DFT-r2SCAN predicts that O diffusion along the coincidence interface of Mo(110) with N-terminated WC-type TaN(0001) (matched at 15:14 surface cells, rotated by 0.4°, TaN strained by 1.4% and -0.7%) (remark: this method missed its lab check; an idealized interface; metastable, as the host can rebuild around the defect) has an E_seg relative to the most stable bulk Mo site (negative = bound) of -2.38 eV.
DFT-PBEsol predicts that C diffusion along the Σ5 (001) twist grain boundary in bcc Mo (remark: the same calculation in r2SCAN missed its lab check) has an E_seg relative to the most stable bulk Mo site (negative = bound) of -2.88 eV.
DFT-r2SCAN predicts that interfacial diffusion of Ta at the Mo(110)/TiN(111) coincidence interface with Ti-terminated TiN (near-coincidence 14:13 cell, rotated through 0.8°, TiN layer under 0.2% and -2.7% in-plane strain) (remark: this method missed its lab check; an idealized interface) has an E_seg relative to the most stable bulk Mo site (negative = bound) of 0.08 eV.